Computed values

[a search for other structures (r²SCAN+rVV10, from learned potentials' guesses)] Pd4AgTe (P21/m): energy above this phase of the most stable alternative polymorph from a structure search = -5 meV per atom
[a search for other structures (r²SCAN, from learned potentials' guesses)] CaTiAs2 (R-3m): energy above this phase of the most stable alternative polymorph from a structure search = 12 meV per atom